DFT results

V3MoO6 (R3) by r2SCAN+U => stabilization energy of the most stable spin configuration found, collinear or not, relative to the trial's own configuration 0.0 meV per magnetic atom, noncollinear stabilization energy with the crystal structure held fixed 0.0 meV per magnetic atom, stabilisation energy of non-collinear magnetic order with respect to the lowest-energy collinear order 0.0 meV per magnetic atom, stabilisation energy of non-coplanar magnetic order with respect to the lowest-energy planar or collinear order 0.0 meV per magnetic atom, stabilisation of the most favourable collinear or non-collinear magnetic structure with respect to FM 63.7 meV per magnetic atom, μ₀M (noncollinearity allowed) 0.00 T
Mo<sub>2</sub>MgO<sub>4</sub> (Fd-3m, cubic) by r2SCAN+U => stabilization energy of the most stable spin configuration found, collinear or not, relative to the trial's own configuration 0.0 meV per magnetic atom, noncollinear stabilization energy with the crystal structure held fixed 3.2 meV per magnetic atom, stabilisation energy of non-collinear magnetic order with respect to the lowest-energy collinear order 0.0 meV per magnetic atom, stabilisation energy of non-coplanar magnetic order with respect to the lowest-energy planar or collinear order 0.0 meV per magnetic atom, stabilisation of the most favourable collinear or non-collinear magnetic structure with respect to FM 217.4 meV per magnetic atom, μ₀M (noncollinearity allowed) 0.00 T
FeNa<sub>2</sub>KO<sub>3</sub> (Pnma, orthorhombic) by r2SCAN+U => stabilization energy of the most stable spin configuration found, collinear or not, relative to the trial's own configuration 0.0 meV per magnetic atom, noncollinear stabilization energy with the crystal structure held fixed 0.0 meV per magnetic atom, stabilisation energy of non-collinear magnetic order with respect to the lowest-energy collinear order 0.0 meV per magnetic atom, stabilisation energy of non-coplanar magnetic order with respect to the lowest-energy planar or collinear order 0.0 meV per magnetic atom, stabilisation of the most favourable collinear or non-collinear magnetic structure with respect to FM 164 meV per magnetic atom, μ₀M (noncollinearity allowed) 0.00 T